First-principles data

Formula & Symmetry & System & Method & DOS within ~0.2 eV of E_F [states/eV per atom] \\
\hline
rhombohedral Cu2 Pd1 Sn4 & No. 166 & (10-11) facet, 3.7 Å thin film & DFT-LDA & 0.518 \\